Calculated properties

Crystal & Space group & Case & Theory & Remark & Result \\
\hline
the aqueous cleavage of the Si-Si bond of SiF3-SiH(SiH3)2 (a cluster model of silicon) by HF2⁻ & - & 3 further explicit waters, etchant at 1 mol/L, associative path & ωB97M-V/C-PCM//B3LYP-D4 & this method missed its lab check; in ωB97M-V/SMD it lies below a neighboring minimum, so is no barrier from that side & relative Gibbs energy of TS1 (Si-F bond forming and H transfer, 25 °C, separated reactants taken as zero) 26.3 kJ mol⁻¹ \\
free-standing (100) slab of polar orthorhombic (Pca21) ZrO$_{2}$ with 6 cation layers & - & Mg-doped in the second cation plane, 1 Zr replaced and 1 O removed per 1×2 cell of 51 Å², no adsorbates, polar axis c & r2SCAN+rVV10 & this method missed its lab check; the doped film is only metastable with the dopants in the middle; includes a rearrangement of a face with the dopants in the middle & segregation energy relative to the film centre, negative if favourable -0.638 eV per Mg \\
a single W adatom on two layers of pseudomorphic Ag on Pt(111) & - & - & PBEsol & the same calculation in r2SCAN+rVV10 missed its lab check on metal adatoms; the added element's arrangement is assumed & adsorption energy relative to the free atom (negative = bound) -2.807 eV \\
single tin atom on the (0001) face of osmium & - & - & r2SCAN+rVV10 & - & nearest Os neighbor distance at the minimum-energy binding site 2.76 Å; adsorption height at the most stable site, measured from the clean surface's topmost atom 2.22 Å; QTAIM (Bader) charge at the minimum-energy site 0.47 e; magnitude of the adatom's Hirshfeld magnetic moment (spin only) at the lowest-energy site 0.00 Bohr magnetons; hcp-site energy referenced to the fcc site -0.115 eV \\
hydroxylated α-Al2O3(0001), with 15.3 bridging OH per nm² & - & band of the O-H stretch of hydrogen-bonded OH bonded to two Al and Hf (2 modes per cell) at the reacting site before the step O-H* + O-Hf(OH)3* → (O)2Hf(OH)2* + H2O (earlier: HfCl4 binds at O-H and loses Cl as HCl, then H2O replaces the grafted group's Cl with OH, releasing HCl (three times)), 1.4 nm² cell & rev-vdW-DF2 & - & average length of the stretching bonds 0.995 Å \\
adsorbed Fe cluster of size n = 4 on Ag(111) & - & without surface reaction & RPBE & the same calculation in r2SCAN+rVV10 missed its lab check & heaped or upright form energy, taken relative to the flat-lying form -0.04 eV \\
amorphous In-Ga-Zn oxide (In:Ga:Zn = 4:2:3) & - & O atom (neighbours Ga at 1.86 Å (which has 4 O), Zn at 1.92 Å (4 O), Zn at 2.05 Å (5 O); 2.64 Å from the defect) at an O vacancy with one H 2.7 Å away (charge -1; as H on metal; the missing O was bonded to 1 In, 1 Ga and 1 Zn; the metals nearest to the vacant site are Zn at 1.8 Å, In at 1.8 Å, In at 2.8 Å, In at 2.9 Å and Ga at 3.1 Å) & r2SCAN & not checked against measurements; a learned potential made the glass; metals trap two of the electrons, and in HSE06 such forms are almost never as stable as charge +1; without the cell's charged background, about 0.2 eV higher per unit of positive charge; with the core hole its sign may differ & O 1s binding energy shift without final-state effects, relative to the O average in the defect-free film -0.42 eV; initial-state contribution to the O 1s binding energy shift, referenced to the same atom with no defect present -0.66 eV \\
wurtzite GaN & P6$_{3}$mc & Fe$_{Ga}$-In$_{Ga}$ associate, defect charge +1, total spin 2, approximate point group Cs & HSE06 & - & spin population summed over all Fe atoms 3.79 electrons; spin population summed over all Ga atoms 0.14 electrons; spin population summed over all In atoms 0.01 electrons; spin population summed over all N atoms 0.07 electrons \\
amorphous InZnO_x (In/Zn = 1/2) & - & O atom (bonded to 2 In and 2 Zn; 3.51 Å from the defect) at an O vacancy holding one H (charge -1; as H on metal; the missing O was bonded to 5 Zn; nearest metals Zn at 1.8 Å, Zn at 1.9 Å, Zn at 2.1 Å, Zn at 2.2 Å and Zn at 2.3 Å) & HSE06 on r2SCAN geometries & such values missed their lab check; a learned potential made the glass; it may ionize in a larger cell; metals trap two of the electrons, and in HSE06 such forms are almost never as stable as charge +1 & nuclear quadrupole coupling constant C_Q of ¹⁷O -3.82 MHz \\
hydroxylated anatase TiO$_{2}$ (001) facet with 4.7 singly coordinated OH groups per nm² & - & surface O atom (bonded to 2 Ti, and to Si of the adsorbate; 0.9 Å below the adsorbate-free surface's top heavy atom) beside intact adsorbed Si(nPr)(OMe)3, surface coverage 0.78 nm⁻² & HSE06 ΔSCF on r2SCAN+rVV10 geometries & its lab check passed, but had no case like this; the real surface's full reconstruction is left out & binding energy E$_{b}$ of the oxygen 1s level with respect to the vacuum level of the surface without adsorbates (calibrated to one measured line) 536.52 eV; binding energy offset of the oxygen 1s photoemission peak from the substrate's own peak 0.76 eV \\
Ia-3 In$_{2}$O$_{3}$ with 9.5×10²⁰ Mn atoms/cm³ occupying 3.12% of the In positions & - & ordered array of neutral impurities, 6 nearest-neighbor O, pure host's r2SCAN lattice, local symmetry 2, spin-orbit coupling neglected & TASK on r2SCAN geometries & not checked against measurements; another form is close in energy, and other methods may prefer it; other states lie between the host-like edges & computed Δ(E$_{C}$ − E$_{V}$) on doping for the host-like band edges 0.043 eV \\
AlN & P63mc & ordered alloy with Bi on 1 of 8 N sites, wurtzite structure, neutral Al8N7Bi cell of symmetry P3m1, in tension along [0001], other stresses relaxed & HSE06 on r2SCAN geometries & not checked against measurements; earlier instabilities weren't tested & theoretical tensile strength (estimated at the strain of the r2SCAN stress peak) 20.8 GPa \\
cleavage of SiCl$_{3}$* into SiCl$_{2}$* and Cl* on CsCl-structured RuSi(110) with Ru/Si termination and 14.4 preadsorbed Si per nm² & - & supercell area of 0.97 nm² & rev-vdW-DF2 & this method missed its lab check on clean surfaces' barriers & barrier height from the adsorbed reactant to the transition state 0.59 eV \\
Nb diffusion along the Σ13 (431)[-111] symmetric tilt grain boundary in bcc Mo & - & - & r2SCAN & this method missed its lab check & energy of substitutional Nb relative to the lowest-energy Nb configuration there 0.00 eV; excess energy of the Nb_Mo–V_Mo defect complex over the most favorable Nb state there 1.67 eV; energy of the Nb interstitial/interstitialcy relative to the lowest-energy Nb configuration there 2.29 eV \\
RhF$_{2}$(ads) on (Al,Rh)-terminated RhAl(110) with Al(CH$_{3}$)(ads) already present at 5.9 nm⁻² & - & supercell area of 1.01 nm² & r2SCAN+rVV10//rev-vdW-DF2 & the same calculation in rev-vdW-DF2 missed its lab check on clean surfaces; the layer rearranges into a higher form than its reference, and a lower one may exist & formation energy relative to Rh(s), HF(g) and H$_{2}$(g) 0.15 eV; change in adsorbate binding energy from the clean surface (positive = weakened, negative = strengthened) 0.54 eV \\
α-cristobalite SiO$_{2}$(101) slab with single (Q3) silanols at a coverage of 4.9 nm⁻² & - & C atom (bonded to 3 H and Ga; one of 2 alike) of intact adsorbed GaMe2(OiPr), surface coverage 0.61 nm⁻² & r2SCAN+rVV10 & - & length of the C–H bond 1.09 Å; length of the C–Ga bond 1.95 Å; height above the topmost non-hydrogen atom of the adsorbate-free surface 1.3 Å \\
regular Si-O bond near the interface of amorphous-SiO$_{2}$-supported orthorhombic Hf$_{0.5}$Zr$_{0.5}$O$_{2}$(100) & - & 0.6 Å into the amorphous SiO2 from interface 1, total charge 0, reaction: among the atoms of Si-O + NH3, a step that breaks Hf-O, Hf-O and N-H and forms Hf-O and O-H & RPBE & one path at one site in one model; not checked against measurements & energy of the initial state with respect to the neutral site plus free NH$_{3}$ -0.93 eV; energy of the final state with respect to the neutral site plus free NH$_{3}$ 1.63 eV \\
H_i near the SiO$_{2}$/4H-SiC(0001) and (000-1) interfaces (structure model 3) & - & 2.3 Å into the 4H-SiC from interface 2, the C face, (000-1), of 4H-SiC against SiO2, bonded to 1 C at charge +1, bonded to 3 Si at charge -1 & HISS & one site in one model; its depth differs with its charge; the same calculation in HSE06 missed its lab check & Fermi level above the 4H-SiC VBM at which charge states +1 and -1 have equal formation energy 2.46 eV \\
the gas-phase ligand exchange WH2Br3 + BH3 → WH3Br2 + BH2Br & - & - & ωB97X-D3(BJ) & - & W–Br interatomic distance for the bond that reacts in the first reactant 2.41 Å; Mayer's bond order for the reacting tungsten-bromine bond in the first-listed reactant 1.13; W partial charge in the first reactant (Hirshfeld scheme) 0.35 e; r(B-H) for the reacting bond of reactant 2 1.20 Å; MBO(B–H) for the reacting bond in the second reactant 0.98; q(B) (Hirshfeld, second reactant) 0.18 e \\
Al$_{2}$Au & Fm-3m & V_Al–P complex, P coordinated by 4 Au and 6 Al, vacancy formation energy included, P referenced to P2 gas and removed Al to elemental Al & r2SCAN+rVV10 on rescaled r2SCAN geometries & not checked against measurements & energy of solution ΔE$_{sol}$ (ZPE not included) 0.16 eV; ΔE$_{sol}$ (with r2SCAN ZPE correction) 0.18 eV \\
Rh & Fm-3m & step along [001] on the (110) surface, unreconstructed, one layer high, from the vicinal (320) surface with terraces 6.7 Å wide & PBEsol & the same calculation in r2SCAN+rVV10 missed its lab check & E$_{step}$ per period along the step 290 meV; formation energy per unit length of step edge 76.8 meV/Å \\
monoclinic As$_{2}$Se$_{3}$ & P2$_{1}$/c & Pt$_{As}$, Wyckoff site 4e with 3 Se neighbors at an average distance of 2.42 Å, chemical potentials set to those of the pure elements & r2SCAN+rVV10 with HSE06 band edges & not checked against measurements & E$_{form}$ (E$_{F}$ at midgap) 1.01 eV; defect charge state q (E$_{F}$ at midgap) 0.00 e \\
interstitial hydrogen in amorphous tin zinc oxide (Sn:Zn = 1:2) & - & sample #5, 154 atoms & HSE06 (relaxed in HSE06) & a learned potential made the glass; not checked against measurements; the RPA puts such levels lower in energy & charge transition level ε(+1/-1) below the CBM using the lowest-energy site of each charge state (-1 state restricted to the hydride) -0.70 eV; (+1/-1) charge transition level below the conduction band minimum, between the most stable site of each charge state -0.04 eV \\
bixbyite In$_{2}$O$_{3}$ & - & Mg$_{In}$-Va$_{In}$ associate, at In sites with 6 O neighbors (average 2.18 Å) and 6 O neighbors (average 2.19 Å), spin moment 4 μB in the +2 charge state and 3 μB in the +1 charge state & HSE06 + one-dimensional multiphonon theory & the same atoms are lower as another defect; the host also self-traps holes; from an extrapolated curve; the repulsion is overstated; such values missed their lab check badly, and real capture can be far faster & direct MPE hole capture cross section at 300 K (initial charge +1) 2.3e-22 cm²; direct MPE hole capture cross section at 150 K (initial charge +1) 2.1e-24 cm²; direct MPE hole capture cross section at 450 K (initial charge +1) 2.1e-21 cm²; direct multiphonon hole capture coefficient at 300 K for the defect in charge state +1 1.2e-15 cm³/s; thermal activation energy of σ$_{p}$ near 300 K, hole capture by the defect in charge state +1 0.15 eV \\